Crystal; Symmetry; Case; Theory; Remark; Result; observed
Sr2FeAuO6; R-3; (11-20) surface, 5.6 Å film; DFT (r2SCAN); not the ground state; ionization potential 5.4 eV; -
In4N2PAs; P3m1; Si substituting for P, 1 in 4; DFT-PBEsol; -; substitution energy 1.4 eV; -
Au2Cu8Si (100) surface; No. 12; d_slab = 19.0 Å; hybrid DFT (HSE06); doubtful: it includes the strain energy of another functional's geometry; surface energy 1.3 J/m²; -
MgLaRh4; No. 216; Rh_{La}[0] defect, 24-atom supercell; DFT (r2SCAN); -; density of states within about 0.4 eV of the Fermi level 0.911 states/eV per atom; -
CsTlZn2Sb2; P-3m1; (11-20) surface, 9.0 Å film; PET-OMat-S (machine-learned potential); -; surface energy 0.2 J/m²; -
Mg4ZrAg5 (110) surface; No. 123; d_slab = 9.0 Å; r2SCAN+SOC; doubtful; density of states within about 0.2 eV of the Fermi level 0.571 states/eV per atom; -
ordered Mg0.25Cd0.75Se0.25Te0.75; No. 8; -; DFT (r2SCAN); -; volume 33 Å³ per atom; -
Zr2TaGe6; No. 21; -; TPSS; -; density of states within about 0.4 eV of the Fermi level 0.329 states/eV per atom; -
BaMgO2; No. 152; V_{Ba}[0] defect, 36-atom supercell, elemental reference states; DFT-PBEsol; -; formation energy 7.9 eV; -
InGa3P3Sb; P3m1; Zn substituting for Ga (next to 1 P and 3 Sb), 1 in 12; DFT-PBEsol; doubtful: the moment doesn't fit the electron count, so bands are partly filled on this k-mesh; "net spin moment of the cell 0.587 μB; largest spin moment on one atom 0.065 μB"; -
Ni3In; P63/mmc; (0001) surface, 6.2 Å film; DFT (r2SCAN); -; work function 4.7 eV; -
Ti2RuAl3; No. 194; -; DFT-PBEsol; -; density of states within about 0.4 eV of the Fermi level 0.943 states/eV per atom; -
rock salt gallium mononitride; -; Cd_{Ga} defect, 1-in-27 replacement; DFT-PBEsol; doubtful; "net spin moment of the cell 0.553 μB; largest spin moment on one atom 0.043 μB"; -
La2YScO6; No. 146; -; DFT (r2SCAN); doubtful; mean electron effective mass 1.68 electron masses; -
CdCo2F6 (10-10) surface; No. 162; d_slab = 17.9 Å; r2SCAN+rVV10; -; largest spin moment on one atom 2.699 μB; -
Ti2NiAs; No. 2; P_{As} defect, 1-in-8 replacement; PET-OMat-S (machine-learned potential); -; substitution energy -0.8 eV; -
ordered Hf0.5Zr2.5In2 (110) surface; No. 123; d_slab = 6.6 Å; DFT (r2SCAN); -; "mean distance to the nearest neighbour 3.091 Å; distance between the film's outermost nuclei 4.664 Å; shortest distance between two atoms 3.009 Å"; -
Nb4CoAs; No. 124; As_{Nb}[0] defect, 24-atom supercell, elemental reference states; DFT-PBEsol; -; formation energy 0.3 eV; -
Ti2As; No. 157; Nb_{Ti} defect (12-fold site), 1-in-18 replacement; DFT-PBEsol; -; density of states within about 0.4 eV of the Fermi level 0.935 states/eV per atom; -
RuAg2Zn5; No. 69; -; DFT (r2SCAN); doubtful; density of states within about 0.4 eV of the Fermi level 0.347 states/eV per atom; -
Mg4HfAg5; P4/mmm; (110) surface, 9.0 Å film; DFT (r2SCAN); -; "mean distance to the nearest neighbour 2.824 Å; distance between the film's outermost nuclei 7.139 Å; shortest distance between two atoms 2.779 Å"; -
bulk Janus 2H-MoSSe; -; 2D sheet, 2 ML; rev-vdW-DF2; doubtful; electron affinity 5.2 eV; -
Mg2HgSe3; Cc; (010) surface, 12.7 Å film; DFT (LDA); doubtful: it includes the strain energy of another functional's geometry; surface energy 0.4 J/m²; -
Ti3FeRh2 (110) surface; No. 123; d_slab = 4.1 Å; DFT-PBEsol; doubtful; density of states within about 0.2 eV of the Fermi level 0.821 states/eV per atom; -
SrHOBr; C2/m; (010) surface, 4.2 Å film; DFT-PBEsol; -; surface energy 0.4 J/m²; -
D019 WIr3; No. 194; Ru_{Ir} defect, 1-in-18 replacement; DFT (LDA); -; density of states within about 0.4 eV of the Fermi level 0.534 states/eV per atom; -
ordered In0.8Al0.2N; No. 119; -; TASK; -; mean electron effective mass 0.11 electron masses; -
Sc3Zr2Co2 (001) surface; No. 12; d_slab = 14.9 Å; hybrid DFT (HSE06); -; work function 2.7 eV; -
Mg2YPt9; No. 123; Cd_{Mg} defect, 1-in-4 replacement; DFT-PBEsol; -; substitution energy 1.6 eV; -
MgNi2AsO6; No. 146; Cu_{i}[0] defect, 40-atom supercell; DFT (LDA); -; "density of states within about 0.4 eV of the Fermi level 0.453 states/eV per atom; spin polarisation near the Fermi level 10.29 %; net spin moment of the cell 9.777 μB; largest spin moment on one atom 1.241 μB"; -
ZnTe (zinc telluride); No. 181; -; DD-RSH-CAM; -; "calculated widest gap near the Fermi level 1.476 eV; calculated gap between filled and empty levels 1.476 eV"; "ZnTe (phase not stated): band gap = 2.26 eV (300 K, direct; zincblende and wurtzite not distinguished)"
TaNO; I41md; (100) surface, 7.8 Å film; HSEsol+SOC; -; electron affinity 4.1 eV; -